{"compound": "ZnInGaO4", "space_group": "R3m", "system": "Gd substitutional on Zn (Gd(Zn)), modeled as ordered, q = +1 defects at 1E20/cm³, no phonon scattering by electrons or holes", "method": "PBEsol (partly with r²SCAN force constants) + T-matrix and Boltzmann transport", "remark": "the same calculation in r2SCAN missed its lab check on dopants that give free carriers; the defect's scattering is probably a little low; the real, disordered material conducts heat much less well", "⟨τph-def⁻¹⟩ at 0.5 THz (IFC perturbation only) [ns⁻¹]": 0.089, "⟨τph-def⁻¹⟩ at 1 THz (IFC perturbation only) [ns⁻¹]": 1.5, "⟨τph-def⁻¹⟩ at 1.5 THz (IFC perturbation only) [ns⁻¹]": 13, "⟨τph-def⁻¹⟩ at 2 THz (IFC perturbation only) [ns⁻¹]": 19, "⟨τph-def⁻¹⟩ at 3 THz (IFC perturbation only) [ns⁻¹]": 60, "⟨τph-def⁻¹⟩ at 4 THz (IFC perturbation only) [ns⁻¹]": 22}